BiSbSeTe$_{2}$ (space group P2$_{1}$/m), freestanding sheet, number of layers: 1
functional: HSEsol
E$_{vac}$ − E$_{CBM}$: 4.5 eV

Ag2ReTcO8 (space group I-4)
functional: PW91
G$_{H}$: 12.52 GPa
maximum zone-centre phonon frequency ω$_{max}$ of the modelled cell: 929.7 1/cm

gray As(11-20) surface (space group R-3m), 17.1 Å thick layer
functional: GGA-PBEsol
E$_{vac}$ − E$_{F}$: 4.8 eV
experiment: As (R-3m): work function = 4.79 eV (photoelectric)

InGaSSe (space group R3m), freestanding sheet, number of layers: 1
functional: DFT-LDA
calculated electronic band gap: 1.7 eV

Cu(111) surface, 6.3 Å thick layer
functional: GGA-PBE
remark: doubtful
average DOS within approximately ±0.2 eV of the Fermi level: 0.362 states/eV per atom

SrPbTi$_{2}$O$_{6}$ (space group Fm-3m)
functional: GGA-PBEsol
elastic Debye temperature θ$_{D}$: 576.8 K

RhCo(10-11) surface (space group R-3m), 9.0 Å thick layer
functional: r²SCAN
remark: doubtful
E$_{vac}$ − E$_{F}$: 4.7 eV

ordered Cd$_{0.5}$Hg$_{0.5}$Se(11-20) surface (space group P3m1), 8.7 Å thick layer
functional: GGA-PBE
E$_{vac}$ − E$_{CBM}$: 4.5 eV